Simulation summary

According to DFT-PBE, tetragonal As2Ba2Mn3O2 [I4/mmm, no. 139] (constrained to the Ba2Zn3As2O2 lattice) has a calculated E_gap of 0.00 eV.

According to rev-vdW-DF2, WMoS2Se2 [P-6m2] (-1.2% biaxial strain in the (0001) plane) has a V/N of 18.9 A^3/atom.

According to DFT-PBE, Pd2NiSb [Pmma] has a lattice parameter a of 9.035 Å, a b lattice parameter of 5.743 Å and a c-axis lattice parameter of 4.782 Å.

At the DFT-PBEsol level, tetragonal HI3K4 [P4/mmm, no. 123] shows a mh* (harmonic average over directions) of 8.236 m_e, a polycrystalline shear modulus in the Voigt-Reuss-Hill approximation of 6.40 GPa, a VRH Young's modulus of 16.32 GPa, a C11 of 20.01 GPa and a C12 of 12.21 GPa.